DFT results

RPBE predicts that elemental iron in Fm-3m, cubic (remark: doubtful) has a density of states within about 0.2 eV of the Fermi energy of 1.796 states/eV per atom, an average band velocity magnitude at EF of 3.439 10⁵ m/s, a modulus of rigidity (Hill average) of 165.9 GPa, an E_VRH of 411.7 GPa, a C11 of 400.6 GPa and a C12 of 196.5 GPa. Measurements on Fe (Im-3m) find a shear modulus of 80.26 GPa (298 K) and a Young's modulus of 210 GPa (99% Fe). BLYP gives TiCu in P-6m2, hexagonal a density of states within about 0.2 eV of the Fermi energy of 1.173 states/eV per atom and an average band velocity magnitude at EF of 2.718 10⁵ m/s. LDA predicts that Cr₂SbTe₂ in P6₃/mmc, hexagonal has a density of states within about 0.2 eV of the Fermi energy of 0.413 states/eV per atom, a spin polarization near the Fermi level of 51.74 % and a largest single-site spin moment (m_max) of 2.704 μ_B. r2SCAN gives HgBiO2 in P4mm (at 4 GPa) a density of states within about 0.2 eV of the Fermi energy of 0.942 states/eV per atom and an average band velocity magnitude at EF of 1.760 10⁵ m/s. PBE gives dicobalt silicide in P6₃/mmc, hexagonal (on the lattice of Pd2Si) a density of states within about 0.2 eV of the Fermi energy of 1.839 states/eV per atom, a spin polarization near the Fermi level of -67.40 % and a largest single-site spin moment (m_max) of 1.459 μ_B. PBEsol predicts that TiTaAl₆ in C2/m, monoclinic has a density of states within about 0.2 eV of the Fermi energy of 0.311 states/eV per atom. PBE+D3(BJ) gives WPCl in P-6m2, hexagonal (at 1 GPa) a density of states within about 0.2 eV of the Fermi energy of 0.633 states/eV per atom. PBEsol predicts that In₂AgSn in P4/mmm, tetragonal (on the lattice of In2CuSn) has a density of states within about 0.2 eV of the Fermi energy of 0.385 states/eV per atom and an average band velocity magnitude at EF of 8.347 10⁵ m/s. WC gives Pt₆BiSb in I4mm, tetragonal (remark: doubtful) a density of states within about 0.2 eV of the Fermi energy of 0.262 states/eV per atom. PBE predicts that GaScB₂N₄ in P3m1, trigonal (on the lattice of GaAlB2N4) has a density of states within about 0.2 eV of the Fermi energy of 0.458 states/eV per atom. r2SCAN+SOC predicts that tantalum(IV) carbide in P-62m, hexagonal (on the lattice of TaN) has a density of states within about 0.2 eV of the Fermi energy of 0.553 states/eV per atom. PBEsol gives ordered CdS₀.₅Se₀.₅ in R-3m, rhombohedral (at 0.5 GPa) (remark: doubtful) a density of states within about 0.2 eV of the Fermi energy of 0.133 states/eV per atom.